ZnHfN2 (space group Pna21) was studied in HSE06 hybrid DFT, where its calculated direct gap Eg^dir equals 4.26 eV, its calculated SOC-corrected band gap equals 3.64 eV, its ρ equals 8.37 g/cm^3 and its energy relative to competing phases equals 64 meV per atom. trigonal Hf2N2S (space group P-3m1) was studied in G0W0@r2SCAN, where its calculated Eg,dir − Eg (G0W0, no excitonic effects) equals 1.14 eV. monoclinic ZrScSe6 (space group Pm) was studied in optB86b-vdW, where its interlayer sliding barrier equals 1.37 meV Å⁻² and its energy barrier for interlayer sliding at the more resistant gap if two exist equals 1.37 meV Å⁻². 6H-Ru2NiBa3O9 was studied in r2SCAN meta-GGA, where its net magnetization equals 0.00 μ_B/atom. rhombohedral PtS2 (space group R-3m) was studied in the study of doping limits (r2SCAN+rVV10, against HSE06's band edges), where its p-type doping limit above the VBM equals -0.67 eV and its n-type doping limit below the CBM equals -0.68 eV. rhombohedral AlSe (space group R3m) was studied in HSE06 hybrid DFT, where its calculated bandgap equals 2.41 eV. tetragonal BaS3 (space group P-42_1m) was studied in r2SCAN+rVV10, where its ρ equals 3.95 g/cm^3, its energy relative to competing phases equals -53 meV per atom and its cohesive energy of the solid equals 4.19 eV atom⁻¹. When it is measured, the density is 3.94 g/cm³. Within r2SCAN meta-GGA, the (001) surface of Pt3Cd (space group Cmmm) is found to have an electron work function of 4.65 eV.